{"compound": "B7LiMn2", "space_group": "Pm", "method": "DFT-r2SCAN", "modulus of rigidity (G) [GPa]": 144, "modulus of elasticity [GPa]": 356}
{"compound": "Ga9Rh2", "space_group": "I4/m", "method": "DFT-r2SCAN", "modulus of rigidity (G) [GPa]": 15, "modulus of elasticity [GPa]": 43}
{"compound": "MnGa2Ge", "space_group": "P42/mnm", "method": "DFT-r2SCAN", "modulus of rigidity (G) [GPa]": 64, "modulus of elasticity [GPa]": 152}
{"compound": "Al3GaO11PbPt2", "space_group": "P63mc", "method": "DFT-r2SCAN", "modulus of rigidity (G) [GPa]": 90, "modulus of elasticity [GPa]": 230}